Computed values

Within r2SCAN on HSE06 geometries, the titanium-oxygen pair (Ti<sub>In</sub>–O<sub>i</sub>) in bixbyite In<sub>2</sub>O<sub>3</sub> (space group Ia-3) (charge +2, spin 1/2, on the In site with 6 O at a mean 2.19 Å, about C1 symmetry, nucleus: O with 1 O at 1.31 Å, 1 Ti at 2.13 Å and 1 In at 2.27 Å, part of the defect and with the most spin) is found to have a spin density integrated over the atom's Voronoi cell of 0.495 electrons.
Within DFT (LDA), an antiparallel bilayer of boron phosphide in Ab Ba stacking (stacking listed bottom to top, anions in uppercase) (remark: not checked against measurements) is found to have a valence band edge E<sub>v</sub> relative to the vacuum above the top surface of -5.293 eV and an E<sub>CBM</sub> − E<sub>vac</sub> (top side) of -4.509 eV.
Within rev-vdW-DF2, an ordered monolayer of the amine C18H39N (R-NH2 → RNH2*, R = octadecyl) on bare CoSi2(111), ending in a Si-Co-Si trilayer (remark: not checked against measurements; a small difference, which magnifies errors; at one density or more, not every molecule is bonded to the surface) is found to have an energy change per molecule added on taking the packing density from 3.28 to 4.10 per nm² (negative if energy is released) of -1.6 eV and an energy change per molecule added on taking the packing density from 4.10 to 5.47 per nm² (negative if energy is released) of 2.8 eV.
Within DFT-HSE06, monoclinic (P21/c) Hf0.5Zr0.5O2 with Sc on 3.12% of the cation sites and H on 1.56% of the anion sites (stress-free, one quasi-random Zr16Hf15ScO63H cell) is found to have a direction-averaged clamped-strain static permittivity of 17.9, a smallest principal static relative permittivity, strain-clamped of 15.2, an intermediate principal clamped static permittivity ε^S of 18.5 and a largest principal low-frequency dielectric constant, clamped (fixed strain) of 20.0.
Within HSE06 ΔSCF on r2SCAN+rVV10 geometries, an N atom (in C2H6N; bonded to 2 C, and to Ti of the surface) of reacted Hf(NMe2)4 (split into C6H18HfN3 (on O and Ti) and C2H6N (on Ti)) on bare (110)-oriented surface of rutile-structured TiO<sub>2</sub> (adsorbed at a surface density of 0.87 × 10¹⁴ per cm²) (remark: not checked against measurements; other products may be lower) is found to have a N 1s binding energy shift relative to N bonded to 2 C and one Hf in gas-phase TDMAH of 0.78 eV.
Within HSE06 + one-dimensional multiphonon theory, the titanium-vacancy pair (Ti<sub>Ga</sub>–V<sub>O</sub>) in β-Ga<sub>2</sub>O<sub>3</sub> (space group C2/m) (with the Ga site 6-coordinated by O (⟨d⟩ = 2.00 Å) and the O site 3-coordinated by Ga (⟨d⟩ = 1.87 Å), net spin moment 1 μ_B at q = +2, 0 μ_B at q = +1, q = +2 metastable) (remark: one charge is never the lowest (negative U); the pair isn't bound at some charges; the host also self-traps holes; the repulsion is overstated; such values missed their lab check badly, and real capture can be far faster) is found to have a σ<sub>p</sub> (direct multiphonon, 300 K, q = +1) of 1.8e-20 cm², a σ<sub>p</sub> (direct multiphonon, 150 K, q = +1) of 5e-22 cm², a σ<sub>p</sub> (direct multiphonon, 450 K, q = +1) of 1e-19 cm², a C<sub>p</sub> (300 K, direct multiphonon capture, defect charge q = +1 before capture) of 1.1e-13 cm³/s and an E<sub>a</sub> of the hole-capture cross-section σ<sub>p</sub>(T) around 300 K (initial charge state q = +1) of 0.12 eV.
thermal (non-plasma) ALD of Mo<sub>2</sub>N on the Mo/N-terminated β-Mo<sub>2</sub>N(001) surface, MoO<sub>2</sub>Br<sub>2</sub> first, then NH<sub>3</sub> (doses: 10 Pa for 2 s then 100 Pa for 10 s, with 5 s purges) was studied in a mean-field microkinetic model on rev-vdW-DF2 (worse than guessing on published processes) (remark: this model missed its lab check; the model lacks some of a nitride's states, so a lack of growth may be false; saturation is unsure, as dense layers rebuild the surface; no growth of Mo2N; that may be false, as this functional puts deposition too far uphill), where its net growth per cycle of molybdenum at a deposition temperature of 400 °C equals 0.10 atoms/nm² and its net growth per cycle of nitrogen at a deposition temperature of 400 °C equals 0.10 atoms/nm².
Within B3LYP-D4/C-PCM, the second transition state in the aqueous cleavage of the Si-Si bond of Si(OH)3-Si(GeH3)3 (a cluster model of SiGe) by OH⁻ (3 further explicit waters, etchant at 1 mol/L, associative path; at this point: Si-Si breaks) is found to have a Si–Si_LG distance (LG: leaving group) of 2.755 Å and an absolute value of the imaginary frequency of 79 1/cm.
the reactant complex of the gas-phase protolysis AlH(CH3)2 + HN(CH3)2 → AlH(N(CH3)2)(CH3) + CH4 (singlet) was studied in PBE0-D3(BJ)//ωB97X-D3(BJ) (remark: not checked against measurements), where its relative enthalpy at 298 K (vs. separated reactants) equals -121.5 kJ/mol.
Within RPBE on r2SCAN+rVV10 geometries, a shorted capacitor of wurtzite Al0.67Sc0.33N (0001) between Ti-ended TiN(111) electrodes (8 cation planes thick, ordered alloy with zigzag chains of the rarer cation, rock-salt TiN strained to fit the film, abrupt single-domain model, with 1/3 N removed and 1/3 O added for each outermost cation at its top interface, polarized away from the top interface) (remark: the same calculation in HSE06 missed its lab check; the electrode is strained by up to 5.6%) is found to have an electron Schottky barrier height with polarization pointing away from the interface of 0.34 eV, an electron Schottky barrier height with polarization pointing toward the interface of 1.65 eV, an E<sub>F</sub> − E<sub>V</sub> at the interface that the polarisation points away from of 2.75 eV and a hole barrier Φ<sub>h</sub> at the interface with positive bound polarization charge of 1.44 eV.
Within RPBE//r2SCAN+rVV10, the etch step (*Si)(*SiH)2Si• + BCl3(g) → (*Si)(*SiH)2SiCl + BCl2(g) (the dangling bond taking Cl from BCl3) on H-terminated Si(110) (one H per surface Si atom) (1.25 nm² supercell) (remark: r2SCAN+rVV10 missed its lab check on barriers; semilocal DFT tends to lower or remove radicals' barriers) is found to have an activation energy E<sub>a</sub> with respect to the adsorbed reactant state of 1.20 eV, a barrier height relative to the separated reactants of 1.32 eV, a reverse barrier from the adsorbed products of 0.13 eV and an overall reaction barrier, taken as the greatest climb from any state to a later one on the energy profile including desorption of 1.32 eV.
A Cl atom (bonded to Al; one of 3 alike) of intact adsorbed AlCl3 on α-cristobalite SiO<sub>2</sub>(101) surface carrying 4.9 Si-H per nm² (adsorbed at a surface density of 0.61 × 10¹⁴ per cm²) was studied in r2SCAN on r2SCAN+rVV10 geometries, where its ground-state partial charge on Cl from Bader analysis equals -0.80 e, its final-state partial charge on Cl from Bader analysis, including the charge of the core hole equals 0.03 e, its screening electrons gained by the adsorbate with the core hole (Bader count, which overstates charge transfer) equals 0.08 and its initial-state Cl 2p3/2 CLS range over like atoms (max − min) equals 0.07 eV.
a single Mg adatom on Co(0001) (unreacted with the surface) was studied in r2SCAN+rVV10 (remark: this method missed its lab check), where its E<sub>b</sub> = E<sub>slab</sub> + E<sub>atom</sub> − E<sub>slab</sub>+atom equals 2.34 eV.
the reaction Ru(CH2CHCHCH2)(PhEt)* → Ru(PhEt)* + CH2CHCHCH2* on Ru(0001) precovered with 5.0 O per nm² (1.59 nm² cell, PhEt: ethylbenzene) was studied in harmonic transition-state theory on r2SCAN+rVV10//rev-vdW-DF2 (remark: the same calculation in rev-vdW-DF2 missed its lab check on clean surfaces' barriers; the barrier may be far too high, as the path may not begin at the reactant's lowest pose; DFT didn't follow the whole path; may be too fast, as any rise to the separated fragments isn't counted), where its decadic logarithm of the reactive sticking coefficient at 300 °C in the absence of blocking by the layer equals 0.0.
a short-circuited RuAl(110)/Hf<sub>0.5</sub>Zr<sub>0.5</sub>O<sub>2</sub>(001)/RuAl(110) capacitor with a ferroelectric Pca2_1 film (8 cation planes thick, ordered alloy, CsCl-type RuAl strained to fit the film, abrupt single-domain model, polarization counted from cubic fluorite, with 1/2 H added for each outermost cation at its top interface, polarized toward the top interface, at the interface that the polarization points toward) was studied in r2SCAN+rVV10 (remark: not checked against measurements), where its 2D density of O(film)···Ru(electrode) close contacts equals 6.3 per nm², its minimum d(O–Ru) across the interface (film O, electrode Ru) equals 2.14 Å, its ⟨d⟩ of O(film)–Ru(electrode) contacts equals 2.25 Å, its 2D density of Zr(film)···Ru(electrode) close contacts equals 8.8 per nm², its minimum d(Zr–Ru) across the interface (film Zr, electrode Ru) equals 2.71 Å and its ⟨d⟩ of Zr(film)–Ru(electrode) contacts equals 3.16 Å.
Within PBE0-D3(BJ) on r2SCAN+rVV10 geometries, one Ar atom in Na<sub>2</sub>Si<sub>2</sub>O<sub>5</sub> in non-crystalline form (remark: not checked against measurements; a learned potential made the glass) is found to have a solution energy E<sub>sol</sub> at the lowest-energy site (gas-phase reference, negative = bound, median over 5 simulation cells) of 0.09 eV.
Within DFT-r2SCAN, the sulfur-hydrogen pair (S<sub>As</sub>–H<sub>i</sub>) in GaAs (charge 0, C3v symmetry, local vibrational mode: the highest of 4, mainly a stretch of Ga-H) is found to have a proportion of the vibrational mode's kinetic energy localised on the hydrogen of the defect of 0.99 and an angle of the mode eigenvector to a ⟨111⟩ axis at the defect's hydrogen atom of 0 °.
Within RPBE ΔSCF on r2SCAN+rVV10 geometries, a C atom (in C4H10AlO; bonded to H, O and 2 C) of the adsorbed product of the step AlMe2(OiPr) → AlMe(OiPr)* + Me* on bare Al(111) (coverage 0.91 per nm²) (remark: its lab check passed, but had no case like this; the product may have lower forms) is found to have a C 1s core-level binding energy relative to E<sub>F</sub> (calibrated against one experimental peak) of 286.80 eV.
gaseous CoCp(NMe3) (name: (cyclopentadienyl)(trimethylamine)cobalt) was studied in G0W0@ωB97X-D3(BJ)//ωB97X-D3(BJ) (remark: not checked against measurements), where its electron binding energy of occupied level 1, numbered downward from the highest with degenerate levels taken together equals 5.6 eV, its electron binding energy of occupied level 2, numbered downward from the highest with degenerate levels taken together equals 6.3 eV, its electron binding energy of occupied level 3, numbered downward from the highest with degenerate levels taken together equals 6.3 eV, its electron binding energy of occupied level 4, numbered downward from the highest with degenerate levels taken together equals 6.5 eV, its electron binding energy of occupied level 5, numbered downward from the highest with degenerate levels taken together equals 7.1 eV and its electron binding energy of occupied level 6, numbered downward from the highest with degenerate levels taken together equals 7.4 eV.
An O atom (bonded to 2 Ga and 1 Zn at 1.82 to 1.89 Å) in a-Ga-Zn-O (cation ratio Ga:Zn = 5:1) (sample 5, generated by quenching, no defect introduced) was studied in LAK on r2SCAN geometries (remark: such values missed their lab check; a learned potential made the glass), where its ¹⁷O quadrupole coupling C_Q (eQV_zz/h) equals 4.73 MHz.
Within LAK on r2SCAN geometries, a Zn atom (bonded to 4 O; 3.09 Å from the defect) at an O vacancy with one H 2.4 Å away (charge -1; as H on metal; the missing O was bonded to 1 Ga and 2 Zn; the metals nearest to the vacant site are Zn at 1.5 Å, Ga at 1.6 Å, Zn at 1.6 Å, Zn at 3.5 Å and Ga at 3.6 Å) in amorphous InGaZnO<sub>4</sub> with a low mass density of 5.24 g cm⁻³ (remark: such values missed their lab check; a learned potential made the glass; metals trap two of the electrons, and in HSE06 such forms are almost never as stable as charge +1) is found to have a ⁶⁷Zn quadrupolar coupling constant C_Q of -17.7 MHz.
An O atom (neighbours In at 2.02 Å (which has 4 O), In at 2.17 Å (6 O), In at 2.18 Å (6 O); 3.15 Å from the defect) at an O vacancy with one H 2.3 Å away (charge 0; as H on metal; the missing O was bonded to 3 In and 1 Zn; the metals nearest to the vacant site are In at 1.9 Å, In at 2.0 Å, In at 2.7 Å, Zn at 2.7 Å and In at 3.4 Å) in amorphous In-Ga-Zn oxide (In:Ga:Zn = 5:1:3) was studied in HSE06 on r2SCAN geometries (remark: not checked against measurements; a learned potential made the glass; the structure isn't a minimum in HSE06; this form is never the stable one in HSE06), where its ¹⁷O isotropic hfcc equals -39.6 MHz, its ¹⁷O hyperfine tensor eigenvalue closest to zero equals -27.1 MHz, its ¹⁷O hyperfine tensor eigenvalue of second-largest magnitude equals -27.9 MHz and its ¹⁷O HFC tensor principal value of greatest magnitude equals -63.9 MHz.
interstitial H near the interface of nitrided SiO2 on Si(110) (on the a-SiO<sub>2</sub> side, 0.5 Å from interface 1, bonds: 1 N at charge +1, 1 Si at charge -1) was studied in TASK (remark: one site in one model; one charge is only metastable; the H stays a proton, with its electrons on the stack's own atoms; the same calculation in HSE06 missed its lab check), where its E(+1/0) − E<sub>V</sub>, with E<sub>V</sub> of Si equals 1.33 eV.
Within PBEsol ΔSCF on r2SCAN+rVV10 geometries, a surface Ge atom (bonded to 3 Ge, and to C of the adsorbate; 0.5 Å below the adsorbate-free surface's top heavy atom) beside intact adsorbed hexafluorobutadiene on unpassivated germanium (100) in the p(2×2) tilted-dimer structure (adsorbed at a surface density of 0.78 × 10¹⁴ per cm²) (remark: its lab check passed, but had no case like this; a 3p hole stands in for the 3d one) is found to have a Ge 3d5/2 core ionization energy (relative to the vacuum level of the surface with no adsorbate, calibrated using one experimental peak) of 34.11 eV and a ΔE<sub>B</sub>(Ge 3d5/2) relative to the substrate line of 0.29 eV.